[a mean-field microkinetic model on rev-vdW-DF2 (worse than guessing on published processes)] thermal ALD Ru on Ru(0001), pulse sequence Ru(CH₂CHCHCH₂)(CO)₃ → HI → H₂, doses: 10 Pa for 2 s then 100 Pa for 10 s then 100 Pa for 10 s, with 5 s purges (remark: this model missed its lab check; the precursor already loosens a ligand as it lands; the model has no sink for the precursor's carbon, so any that stays limits growth; by-products leave only because the model's crowding weakens their binding; self-limited growth, with solid C favoured): net Ru growth per cycle (400 °C) = 1.9 atoms/nm²
[a mean-field microkinetic model on RPBE//rev-vdW-DF2 (worse than guessing on published processes)] thermal ALD of RuSi on Ru/Si-terminated CsCl-type RuSi(110) from Ru(dmbd)(CO)3, then SiH2Cl2, doses: 10 Pa for 2 s then 100 Pa for 10 s, with 5 s purges, dmbd: 2,3-dimethylbutadiene (remark: this model missed its lab check; growth from the precursor alone may be false; the model has no sink for the precursor's carbon, so any that stays limits growth; some by-products' volatility is assumed; no growth of RuSi; that may be false, as this functional puts deposition too far uphill): net Ru growth per cycle (400 °C) = 0.00 atoms/nm², net Si growth per cycle (400 °C) = 0.00 atoms/nm²